Simulation summary

When BST 50/50 (P4/mmm) (ε = +1% along [001], all other strain components zero) is calculated with PBE, the m_e* is 0.60 mₑ.
When Ba3AsPO8 (R3m) (ε = +4.5% along [0001], all other strain components zero) is calculated with GLLB-SC, the m_e* is 0.55 mₑ.
We ran r2SCAN on Sr2ZrTiO6 (P4/mmm) (at a pressure of 15 GPa) and found that its m_e* is 0.61 mₑ.
When Hf3ZrO8 (C2/m) (-1% biaxial strain in the (001) plane) is calculated with LDA, the m_e* is 0.74 mₑ.